Computed values

crystal, space group, system, theory, remark, result, observed
HfZrTiSe6, Cm, -, DFT (LDA), doubtful: it includes the strain energy of another functional's geometry, E_form -1.31 eV/atom, -
3C-SiC, F-43m, -, DFT-PBE, -, lattice constant a 4.386 Å; volumetric mass density 3.156 g/cc; average distance from each atom to its closest neighbor 1.899 Å; avg. distance from C to its 4 NNs 1.899 Å, "a = 4.36 Å (3C, 300 K), density 3.2 g/cm³ (β, powder)"
TaNbVN3, P3m1, "sodium-for-tantalum substitution (Na_Ta), site fraction 1/4", revTPSS, -, electronic density of states near the Fermi level (within about 0.4 eV) 0.346 states/eV per atom, -
2H-WS2, P63/mmc, "sheet, 1 layer", PW91, doubtful: it includes the strain energy of another functional's geometry, E_form -0.86 eV/atom, -
Mo4S2Se3Te3, P3m1, "neutral Te vacancy (site 1 of 3), 36-atom cell, from the pure elements", PET-OMAD-S (machine-learned potential), doubtful: it includes the strain energy of another functional's geometry, formation energy E_f 2.31 eV, -
TiNiSi4, R-3m, "(11-20) facet, film 7.3 angstroms in thickness", DFT-PBEsol, -, work function Φ 4.58 eV, -
Ti3MoN2, Imm2, "(010) facet, film 6.2 angstroms in thickness", DFT (r2SCAN), -, electronic density of states near the Fermi level (within about 0.2 eV) 0.825 states/eV per atom, -
CoNiGeSi, Pmn2_1, "(010) facet, film 15.8 angstroms in thickness", DFT-PBEsol, -, work function Φ 4.74 eV, -
rock-salt CaSe, Fm-3m, "(110) surface, 10.4 Å film", PBE0@PBE, -, calculated band gap E_g 3.52 eV, "bulk CaSe (NaCl type, Fm-3m): band gap 3.85 eV (single crystal, 2 K, indirect, X conduction band to Gamma valence band)"
HfZrO4, P-4m2, "neutral Zr-on-Hf antisite, 24-atom cell", hybrid DFT (HSE06), -, calculated maximum gap around the Fermi energy 5.893 eV; calculated gap between the highest occupied and lowest unoccupied levels 5.893 eV, -
HfZr3S2Se4Te2, -, sheet, r2SCAN+rVV10, -, E_vac − E_CBM 4.99 eV, -
Pb3Sn2GeP6, P31m, -, PBE+D3, doubtful: it includes the strain energy of another functional's geometry, E_form 0.06 eV/atom, -
InTe, -, "neutral In vacancy in a sheet, 36-atom cell, Te-rich", AM05, doubtful: it includes the strain energy of another functional's geometry, formation energy E_f 1.44 eV, -
GaAlAs2, P3m1, "(11-20) facet, film 12.0 angstroms in thickness", HSE06@PBE, -, calculated minimum direct energy gap 2.074 eV, -
clinopyroxene MgGeO3, C2/c, -, DFT-PBE, -, shortest nearest-neighbor distance 1.727 Å, -
CaPbMg4S6O24, P-3, -, DFT-PBE, doubtful, effective mass of electrons 4.26 mₑ, -